Formula	Symmetry	Case	Functional	Remark	Result
wurtzite GaN	P63mc	W on Ga's site, charge +3, atom: N with 1 W at 1.88 Å and 3 Ga at 2.08 Å, 1.9 Å from the defect	r2SCAN	-	QTAIM atomic charge of N in the ground state -1.48 e; change in N Bader charge relative to the perfect crystal 0.13 e
α-cristobalite SiO2(101) slab with single (Q3) silanols at a coverage of 4.9 nm⁻²	-	N atom (in a molecule with no bond to the surface; bonded to 2 C and Sn; accepting an H bond from O; one of 3 alike) of intact adsorbed Sn(NMe2)4, coverage 0.61 per nm²	r2SCAN on r2SCAN+rVV10 geometries	-	atoms-in-molecules (AIM) charge on N in the ground state -1.25 e; Q_Bader of N (final state, incl. core-hole charge) -1.19 e; number of electrons gained by the adsorbate on core-hole formation from Bader analysis, which overestimates the charge transfer 0.10; range (max − min) of N 1s shifts over like atoms in the initial-state approximation 0.13 eV
β-silicon nitride	No. 176	O_i center, charge 0, atom: N with 1 O at 1.52 Å and 3 Si at 1.78 to 1.87 Å, 1.5 Å from the defect	r2SCAN	-	QTAIM atomic charge of N in the ground state -1.56 e; change in N Bader charge relative to the perfect crystal 0.75 e
amorphous HfO2 bearing 6.7 fluorine atoms per square nanometer	-	N atom (bonded to 2 H and C, and to Hf of the surface) of intact adsorbed aniline, coverage 0.84 per nm²	r2SCAN on r2SCAN+rVV10 geometries	one small patch, and a learned potential made the glass; the surface is metastable, as it has a lower form	atoms-in-molecules (AIM) charge on N in the ground state -1.27 e; Q_Bader of N (final state, incl. core-hole charge) -1.25 e; number of electrons gained by the adsorbate on core-hole formation from Bader analysis, which overestimates the charge transfer 0.14
wurtzite AlN	P63mc	Mg on Al's site next to a vacancy of N, charge 0, atom: N with 3 Al at 1.84 to 1.85 Å and 1 Mg at 2.01 Å, 2.0 Å from the defect	r2SCAN	the vacancy's electrons may be shared out unevenly	QTAIM atomic charge of N in the ground state -2.37 e; change in N Bader charge relative to the perfect crystal 0.03 e
hydroxylated α-Al2O3(0001), with 15.3 bridging OH per nm²	-	N atom (in C8H24N4Ta; bonded to 2 C and Ta; accepting an H bond from O; one of 4 alike) of the adsorbed product of the step O-H* + Ta(NMe2)5 → O-Ta(NMe2)4* + HNMe2, coverage 0.73 per nm²	r2SCAN on r2SCAN+rVV10 geometries	the product may have lower forms	atoms-in-molecules (AIM) charge on N in the ground state -1.28 e; Q_Bader of N (final state, incl. core-hole charge) -1.20 e; number of electrons gained by the adsorbate on core-hole formation from Bader analysis, which overestimates the charge transfer 0.16; range (max − min) of N 1s shifts over like atoms in the initial-state approximation 0.42 eV